Computed values

When substitutional scandium on the hafnium site adjacent to hydrogen in an interstitial position in ferroelectric orthorhombic hafnium(IV) oxide (charge -1, spin 1/2, about C1 symmetry, nucleus: Hf with 7 O at 2.05 to 2.22 Å, 4.68 Å from the atom with the most spin) is calculated with DD-PBE0 on HSE06 geometries (remark: this charge is never the stable one; the electron may be partly the host's own), the atomic spin population (Voronoi partitioning) is 0.015 electrons.